First-principles data

- polar Pca2₁ ZrO2 containing Sr on 3.12% of cation sites together with compensating O-site vacancies on 1.56% of O sites, (111) film at +2% biaxial strain, one quasi-random Zr31SrO63 cell, uniform polarization reversal with oxygen crossing the cation planes, through Pbcm: PBEsol (remark: the same calculation in r2SCAN+rVV10 missed its lab check; real films switch at far lower fields) forward-switching intrinsic E_c, from the steepest gradient of the energy–polarization path 16.3 MV/cm, homogeneous-switching coercive field from the path's steepest slope, backward 14.6 MV/cm
- polar Pca2₁ HfO2 containing Al on 6.25% of cation sites together with compensating O-site vacancies on 1.56% of O sites, (111) film at -2% biaxial strain, one quasi-random Hf30Al2O63 cell, uniform polarization reversal with oxygen crossing the cation planes, through Pbcm: r2SCAN+rVV10 (remark: this method missed its lab check; the polar phase is strongly distorted; real films switch at far lower fields) forward-switching intrinsic E_c, from the steepest gradient of the energy–polarization path 18.7 MV/cm, homogeneous-switching coercive field from the path's steepest slope, backward 14.5 MV/cm
- polar orthorhombic (Pca21) ZrO2, (111) film at -2% biaxial strain, uniform polarization reversal with oxygen crossing the cation planes, through Pbcm: PBEsol (remark: the same calculation in r2SCAN+rVV10 missed its lab check; real films switch at far lower fields) forward-switching intrinsic E_c, from the steepest gradient of the energy–polarization path 13.4 MV/cm, homogeneous-switching coercive field from the path's steepest slope, backward 13.4 MV/cm
- polar Pca2₁ ZrO2 containing Mg on 3.12% of cation sites together with compensating O-site vacancies on 1.56% of O sites, (111) film at +1% biaxial strain, one quasi-random Zr31MgO63 cell, uniform polarization reversal with the polar and spacer layers swapping roles: PBEsol (remark: the same calculation in r2SCAN+rVV10 missed its lab check; real films switch at far lower fields) forward-switching intrinsic E_c, from the steepest gradient of the energy–polarization path 8.1 MV/cm, homogeneous-switching coercive field from the path's steepest slope, backward 6.8 MV/cm
- polar orthorhombic (Pca21) HfO2 with uncompensated vacancies on 1.56% of the O sites, stress-free, Hf32O63 cell, uniform polarization reversal through the tetragonal structure: r2SCAN+rVV10 (remark: this method missed its lab check; real films switch at far lower fields) forward-switching intrinsic E_c, from the steepest gradient of the energy–polarization path 19.4 MV/cm, homogeneous-switching coercive field from the path's steepest slope, backward 19.6 MV/cm
- In- and Nb-codoped o-ZrO2 (Pca2₁), In at 12.5% and Nb at 12.5% of the cation sublattice, stress-free, one quasi-random Zr24In4Nb4O64 cell, uniform polarization reversal with oxygen crossing the cation planes, through Pbcm: r2SCAN (remark: the same calculation in r2SCAN+rVV10 missed its lab check; real films switch at far lower fields) forward-switching intrinsic E_c, from the steepest gradient of the energy–polarization path 15.0 MV/cm, homogeneous-switching coercive field from the path's steepest slope, backward 13.6 MV/cm
- polar orthorhombic (Pca21) HfO2 with Mg on 3.12% of the cation sites and compensating vacancies on 1.56% of the O sites, (001) film at -3% biaxial strain, one quasi-random Hf31MgO63 cell, uniform polarization reversal with oxygen crossing the cation planes, through Pbcm: PBEsol (remark: the same calculation in r2SCAN+rVV10 missed its lab check; real films switch at far lower fields) forward-switching intrinsic E_c, from the steepest gradient of the energy–polarization path 20.7 MV/cm, homogeneous-switching coercive field from the path's steepest slope, backward 19.8 MV/cm
- Pca21-phase ZrO2 doped with 3.12% Al and 3.12% Gd (cation-site basis) and containing 1.56% compensating O vacancies (O-site basis), stress-free, one quasi-random Zr30AlGdO63 cell, uniform polarization reversal with oxygen crossing the cation planes, through Pbcm: r2SCAN+rVV10 (remark: this method missed its lab check; real films switch at far lower fields) forward-switching intrinsic E_c, from the steepest gradient of the energy–polarization path 11.9 MV/cm, homogeneous-switching coercive field from the path's steepest slope, backward 11.7 MV/cm
- Y- and Ta-codoped o-ZrO2 (Pca2₁), Y at 6.25% and Ta at 6.25% of the cation sublattice, stress-free, one quasi-random Zr28Y2Ta2O64 cell, uniform polarization reversal with oxygen crossing the cation planes, through Pbcm: PBEsol (remark: the same calculation in r2SCAN+rVV10 missed its lab check; real films switch at far lower fields) forward-switching intrinsic E_c, from the steepest gradient of the energy–polarization path 14.6 MV/cm, homogeneous-switching coercive field from the path's steepest slope, backward 14.8 MV/cm
- Nb/N co-substituted polar orthorhombic HfO2, Nb at 6.25% of the cation sublattice and N at 3.12% of the anion sublattice, stress-free, one quasi-random Hf30Nb2O62N2 cell, uniform polarization reversal with the polar and spacer layers swapping roles: r2SCAN (remark: the same calculation in r2SCAN+rVV10 missed its lab check; real films switch at far lower fields) forward-switching intrinsic E_c, from the steepest gradient of the energy–polarization path 19.4 MV/cm, homogeneous-switching coercive field from the path's steepest slope, backward 17.0 MV/cm
- polar orthorhombic (Pca21) Hf0.5Zr0.5O2 with Al on 6.25% of the cation sites, compensating vacancies on 1.56% of the O sites and uncompensated vacancies on 3.12% of the O sites, stress-free, one quasi-random Hf15Zr15Al2O61 cell, uniform polarization reversal through the tetragonal structure: r2SCAN+rVV10 (remark: this method missed its lab check; real films switch at far lower fields) forward-switching intrinsic E_c, from the steepest gradient of the energy–polarization path 19.8 MV/cm, homogeneous-switching coercive field from the path's steepest slope, backward 14.2 MV/cm
- polar Pca2₁ ZrO2 containing Cd on 3.12% of cation sites together with compensating O-site vacancies on 1.56% of O sites, stress-free, one quasi-random Zr31CdO63 cell, uniform polarization reversal with oxygen crossing the cation planes, through Pbcm: r2SCAN (remark: the same calculation in r2SCAN+rVV10 missed its lab check; real films switch at far lower fields) forward-switching intrinsic E_c, from the steepest gradient of the energy–polarization path 15.2 MV/cm, homogeneous-switching coercive field from the path's steepest slope, backward 15.2 MV/cm
- Pca21-phase Hf0.5Zr0.5O2 doped with 6.25% La and 6.25% Ga (cation-site basis) and containing 3.12% compensating O vacancies (O-site basis), stress-free, one quasi-random Hf14Zr14La2Ga2O62 cell, uniform polarization reversal with the polar and spacer layers swapping roles: LDA (remark: the same calculation in r2SCAN+rVV10 missed its lab check; real films switch at far lower fields) forward-switching intrinsic E_c, from the steepest gradient of the energy–polarization path 9.1 MV/cm, homogeneous-switching coercive field from the path's steepest slope, backward 5.5 MV/cm
- polar orthorhombic (Pca21) Hf0.5Zr0.5O2 with Fe on 6.25% of the cation sites and compensating vacancies on 1.56% of the O sites, stress-free, one quasi-random Hf15Zr15Fe2O63 cell, uniform polarization reversal through the tetragonal structure: r2SCAN+rVV10 (remark: this method missed its lab check; the tetragonal structure is distorted; real films switch at far lower fields) forward-switching intrinsic E_c, from the steepest gradient of the energy–polarization path 11.8 MV/cm, homogeneous-switching coercive field from the path's steepest slope, backward 10.9 MV/cm
- wurtzite Al0.67Sc0.33N with Ga on 8.33% of the cation sites, (0001) film at -2% biaxial strain, one quasi-random Al28Sc16Ga4N48 cell, uniform polarization reversal through the layered hexagonal structure: PBEsol (remark: the same calculation in r2SCAN+rVV10 missed its lab check; real films switch at far lower fields) forward-switching intrinsic E_c, from the steepest gradient of the energy–polarization path 28.3 MV/cm, homogeneous-switching coercive field from the path's steepest slope, backward 28.5 MV/cm
- polar orthorhombic (Pca21) HfO2 with Dy on 12.5% of the cation sites and compensating vacancies on 3.12% of the O sites, stress-free, one quasi-random Hf28Dy4O62 cell, uniform polarization reversal through the tetragonal structure: r2SCAN+rVV10 (remark: this method missed its lab check; real films switch at far lower fields) forward-switching intrinsic E_c, from the steepest gradient of the energy–polarization path 9.8 MV/cm, homogeneous-switching coercive field from the path's steepest slope, backward 2.6 MV/cm
- wurtzite ZnO with Ti on 2.08% of the cation sites and compensating vacancies on 2.08% of the cation sites, stress-free, one quasi-random Zn46TiO48 cell, uniform polarization reversal through the layered hexagonal structure: PBEsol (remark: the same calculation in r2SCAN+rVV10 missed its lab check; real films switch at far lower fields) forward-switching intrinsic E_c, from the steepest gradient of the energy–polarization path 16.5 MV/cm, homogeneous-switching coercive field from the path's steepest slope, backward 17.0 MV/cm
- polar Pca2₁ ZrO2 containing Sc on 18.8% of cation sites together with compensating O-site vacancies on 4.69% of O sites, stress-free, one quasi-random Zr26Sc6O61 cell, uniform polarization reversal with oxygen crossing the cation planes, through Pbcm: r2SCAN+rVV10 (remark: this method missed its lab check; a more distorted form of the stress-free polar phase is lower; real films switch at far lower fields) forward-switching intrinsic E_c, from the steepest gradient of the energy–polarization path 15.7 MV/cm, homogeneous-switching coercive field from the path's steepest slope, backward 15.8 MV/cm
- wurtzite Al0.75Sc0.25N doped with 4.17% Lu on the cation sites, stress-free, one quasi-random Al34Sc12Lu2N48 cell, uniform polarization reversal through the layered hexagonal structure: PBEsol (remark: the same calculation in r2SCAN+rVV10 missed its lab check; real films switch at far lower fields) forward-switching intrinsic E_c, from the steepest gradient of the energy–polarization path 13.0 MV/cm, homogeneous-switching coercive field from the path's steepest slope, backward 12.4 MV/cm
- wurtzite Ga0.75Sc0.25N doped with 12.5% Lu on the cation sites, stress-free, one quasi-random Ga30Sc12Lu6N48 cell, uniform polarization reversal through the layered hexagonal structure: r2SCAN (remark: the same calculation in r2SCAN+rVV10 missed its lab check; real films switch at far lower fields) forward-switching intrinsic E_c, from the steepest gradient of the energy–polarization path 17.8 MV/cm, homogeneous-switching coercive field from the path's steepest slope, backward 17.8 MV/cm
- wurtzite Al0.75Sc0.25N with La on 16.7% of the cation sites, (0001) film at +3% biaxial strain, one quasi-random Al28Sc12La8N48 cell, uniform polarization reversal through the layered hexagonal structure: r2SCAN (remark: the same calculation in r2SCAN+rVV10 missed its lab check; real films switch at far lower fields) forward-switching intrinsic E_c, from the steepest gradient of the energy–polarization path 20.2 MV/cm, homogeneous-switching coercive field from the path's steepest slope, backward 20.4 MV/cm
- wurtzite AlN with Y on 25% of the cation sites, stress-free, one quasi-random Al36Y12N48 cell, uniform polarization reversal through the layered hexagonal structure: LDA (remark: the same calculation in r2SCAN+rVV10 missed its lab check; real films switch at far lower fields) forward-switching intrinsic E_c, from the steepest gradient of the energy–polarization path 23.2 MV/cm, homogeneous-switching coercive field from the path's steepest slope, backward 21.1 MV/cm
- polar orthorhombic Hf0.5Zr0.5O2 with both Ge substitution (3.12% of cation sites) and uncompensated O-site vacancies (1.56% of O sites), stress-free, one quasi-random Zr16Hf15GeO63 cell, uniform polarization reversal with the polar and spacer layers swapping roles: r2SCAN (remark: the same calculation in r2SCAN+rVV10 missed its lab check; another path to the same state is lower; real films switch at far lower fields) forward-switching intrinsic E_c, from the steepest gradient of the energy–polarization path 12.3 MV/cm, homogeneous-switching coercive field from the path's steepest slope, backward 11.9 MV/cm
- Pca2₁ HfO2 with 6.25% Ti on the cation sites, (111) film at -1% biaxial strain, one quasi-random Hf30Ti2O64 cell, uniform polarization reversal with the polar and spacer layers swapping roles: r2SCAN (remark: the same calculation in r2SCAN+rVV10 missed its lab check; real films switch at far lower fields) forward-switching intrinsic E_c, from the steepest gradient of the energy–polarization path 10.0 MV/cm, homogeneous-switching coercive field from the path's steepest slope, backward 10.0 MV/cm